Calculated properties

Q: What does r2SCAN meta-GGA give for gold-197 Mössbauer spectra of cubic AuPdHfSc (space group F-43m)?
A: The ΔE_Q(Au) is 0.00 mm/s.

Q: What does r2SCAN meta-GGA give for gold-197 Mössbauer spectra of cubic BiAuPt (space group F-43m)?
A: The ΔE_Q(Au) is 0.00 mm/s.

Task: estimate the r2SCAN meta-GGA result for gold-197 Mössbauer spectra of cubic InAuPdHf (space group F-43m).
Answer: ΔE_Q(Au) 0.00 mm/s

Q: What does r2SCAN meta-GGA give for gold-197 Mössbauer spectra of cubic AuCa3Sr (space group Pm-3m)?
A: The ΔE_Q(Au) is 0.00 mm/s.

Q: What does r2SCAN meta-GGA give for the 197Au Mössbauer spectrum of SrLaAuIn (space group F-43m)?
A: The ΔE_Q(Au) is 0.00 mm/s.

Task: estimate the r2SCAN meta-GGA result for the 197Au Mössbauer spectrum of Mg2RhAu (space group Fm-3m).
Answer: ΔE_Q(Au) 0.00 mm/s

Task: estimate the r2SCAN meta-GGA result for gold-197 Mössbauer spectra of cubic GaAuGe (space group F-43m).
Answer: ΔE_Q(Au) 0.00 mm/s

Q: What does r2SCAN meta-GGA give for gold-197 Mössbauer spectra of cubic ZnAuAgY (space group F-43m)?
A: The ΔE_Q(Au) is 0.00 mm/s.

Task: estimate the r2SCAN meta-GGA result for gold-197 Mössbauer spectra of cubic BiAu2Ca (space group Fm-3m).
Answer: ΔE_Q(Au) 0.00 mm/s

Q: What does r2SCAN meta-GGA give for gold-197 Mössbauer spectra of cubic Au2AgPd (space group Fm-3m)?
A: The ΔE_Q(Au) is 0.00 mm/s.

Task: estimate the r2SCAN meta-GGA result for gold-197 Mössbauer spectra of cubic InAuHf6 (space group Pm-3).
Answer: ΔE_Q(Au) 0.00 mm/s

Task: estimate the r2SCAN meta-GGA result for the 197Au Mössbauer spectrum of MgCuAgAu (space group F-43m).
Answer: ΔE_Q(Au) 0.00 mm/s